Calculated properties

crystal  symmetry  system  method  remark  result
Au4GeO4  P42/n  -  DFT (PBEsol)  -  atomic volume 15.7 Å³/atom
Ca2AlF8  C2/m  -  PET-MAD-S 1.6 (machine-learned potential)  -  bulk modulus B 77 GPa
GaAlSb2  C222  neutral Sb vacancy (site 2 of 2), 24-atom cell, from the pure elements  DFT (PBEsol)  -  defect formation energy 2.95 eV
Fr3TeSe  P3  Sb substituting for Se, 1 in 6  DFT (PBEsol)  -  substitution energy E_sub 1.67 eV
α-PbO2-type tin dioxide  Pbcn  Y(Sn) center, 1 in 8  HSE06 hybrid DFT  -  substitution energy E_sub -2.10 eV
Cd2Hg3SeTe4  C2  -  Stillinger-Weber (force field)  -  G_H 17.61 GPa; aggregate Young's modulus Y (VRH) 46.65 GPa; max. Γ phonon freq. (computed cell) 224.3 1/cm; enthalpy of mixing ΔH_mix from the I-4 end members Cd5SeTe4 and Hg5SeTe4 -3.287 meV atom⁻¹; VRH Poisson's ratio 0.324; speed of sound (longitudinal, polycrystalline) 3.062 km s⁻¹
TaPt  P4/mmm  (101) surface plane, 9.2 Å film  HSE12s  -  E_vac − E_F 4.90 eV
Rh2Sn  Pnma  (110) surface, 8.4 Å film  r2SCAN meta-GGA  -  near-Fermi-level density of states (DOS, window half-width ≈ 0.2 eV) 0.868 states/eV per atom
ZnBi2F12  P-1  atomically thin sheet, 1 layer  HISS+SOC  -  electron affinity (EA) 7.53 eV
La6Co2N  C2/m  (010) surface, 7.7 Å film  HSE06 hybrid DFT  doubtful: it includes the strain energy of another functional's geometry  surface energy 0.54 J m-2
CrPd6Zn  Pmmm  Au(Zn) center, 1 in 4  DFT (PBEsol)  -  substitution energy E_sub 1.02 eV
Mg2Sc6CO  Fm-3m  neutral V(C) center, 40-atom cell, from the pure elements  HSE06 hybrid DFT  doubtful: it includes the strain energy of another functional's geometry  defect formation energy 2.74 eV
CoPd3Ni3  Imm2  -  HSE06 hybrid DFT  -  calculated VBM–CBM gap 0.00 eV
Sn3Ge7Si6  Cm  -  DFT (PBEsol)  -  near-Fermi-level density of states (DOS, window half-width ≈ 0.4 eV) 0.082 states/eV per atom
Nb2Cu3Al  P63/mmc  neutral Cu(Al) center, 36-atom cell, from the pure elements  r2SCAN meta-GGA  -  defect formation energy 1.36 eV
germanium carbide (GeC)  P42/mnm  -  DFT-LDA  -  directionally averaged hole effective mass (harmonic mean) 0.592 m_0
Sn3Si3CGe5  Cm  Bi(Ge) center (site 1 of 5), 1 in 15  DFT-LDA  -  near-Fermi-level density of states (DOS, window half-width ≈ 0.4 eV) 0.145 states/eV per atom
Co6TiSi4  P-6m2  -  r2SCAN meta-GGA  -  length of lattice vector a 6.454 Å; unit-cell edge length c 3.471 Å; density 6.814 g/cc; avg. NN distance r_NN 2.274 Å; mean interatomic distance between titanium and its 12 nearest neighbouring atoms 2.810 Å
Ga2PBi  I-42d  neutral V(P) center, 32-atom cell, from the pure elements  DFT (PBEsol)  -  defect formation energy 2.51 eV
HfFe5  F-43m  -  PBEsol+DMFT  -  maximum PM-phase persistent d-shell moment 2.506 Bohr magnetons; maximum short-time (τ = 0) d-shell moment 2.757 Bohr magnetons
L12 Ni3Ge  Pm-3m  Sn substituting for Ge, 1 in 8  DFT (PBEsol)  -  near-Fermi-level density of states (DOS, window half-width ≈ 0.4 eV) 0.705 states/eV per atom
SrRh6SiAs3  P-6m2  neutral Si(As) center, 33-atom cell  r2SCAN meta-GGA  -  average outward breathing displacement of the defect's nearest neighbours -0.036 Å; displacement d_max of the most displaced host atom 0.044 Å
epsilon-iron monosilicide  -  Zn(Fe) center, 1 in 16  DFT (PBEsol)  doubtful  total spin magnetic moment of the cell 0.130 Bohr magnetons; largest local magnetic moment (spin contribution) 0.042 Bohr magnetons
CaTlI3  -  Hg substituting for Tl in a sheet, 1 in 6  HSE06 hybrid DFT  -  calculated maximum gap around the Fermi energy 2.065 eV; calculated electronic gap between occupied and empty levels 1.006 eV; total spin magnetic moment of the cell 1 Bohr magnetons; largest local magnetic moment (spin contribution) 0.395 Bohr magnetons